Simulation summary

## TiTa2NbC4 (space group P4/mmm, No. 123), neutral antisite tantalum on the niobium sublattice, 32-atom cell
vdW-DF-cx results
DOS within ~0.4 eV of E_F: 0.320 states/eV per atom

## CoPd6Zn (space group P4/mmm, No. 123)
r2SCAN+rVV10 results
DOS within ~0.4 eV of E_F: 0.866 states/eV per atom
spin polarisation of the electronic states near the Fermi level: -23.37 %
largest local magnetic moment (spin contribution): 2.299 μ_B

## V3Ru (space group Cmcm, No. 63)
PET-MAD-S 1.6 (machine-learned potential) results
cell volume per atom: 13.2 A^3/atom

## Co2HfSi2 (space group I4/mmm, No. 139), yttrium substitutional on hafnium, 1 in 5
PET-OMAD-S (machine-learned potential) results
substitutional energy: -0.26 eV

## perovskite manganese titanate, (001) slab, 10.2 Å film
r²SCAN results
remark: not the ground state
IP: 5.26 eV

## LuWO4Cl (space group P-1, No. 2), neutral chlorine-site vacancy, 42-atom cell
GGA-PBEsol results
net magnetic moment of the simulation cell (spin only): 1 μ_B
largest local magnetic moment (spin contribution): 0.108 μ_B

## Ba2AgSi (space group R3m, No. 160), (11-20) slab, 9.1 Å film
GGA-PBEsol results
calculated energy gap: 0.00 eV

## RbNaZnS2 (space group C2/c, No. 15), copper substitutional on zinc, 1 in 6
HSE results
substitutional energy: 1.82 eV

## Ba2Ga3Al (space group Fmmm), neutral Ba interstitial, 24-atom cell, from the pure elements
WC results
remark: doubtful: it includes the strain energy of another functional's geometry
formation energy: 1.10 eV

## BaPd2Ga (space group R-3m, No. 166), (11-20) slab, 6.6 Å film
optPBE-vdW results
DOS within ~0.2 eV of E_F: 0.481 states/eV per atom

## TaAsTe (space group Immm, No. 71), (001) slab, 19.3 Å film
HSE results
calculated energy gap: 0.00 eV

## RuPtAl4 (space group R-3m, No. 166)
mBEEF results
DOS within ~0.4 eV of E_F: 0.440 states/eV per atom